* the reaction Ru(chd)(CO)3* → Ru(chd)(CO)2* + CO* on Ru(0001), chd: 1,3-cyclohexadiene: rev-vdW-DF2 length of the breaking Ru-C bond in the transition state 2.72 Å, ν_imag of the transition state (magnitude, slab frozen) 64 cm⁻¹, q_Bader(ads) at the TS -1.14 e, ΔZPE‡ (forward) -0.02 eV